GeSiC2 (P-4m2), +2.4% biaxial strain in the (001) plane, other dimensions held by DFT-PBEsol → energy relative to the unstrained cell 18.27 meV/atom, mean in-plane stress, positive in tension 10.56 GPa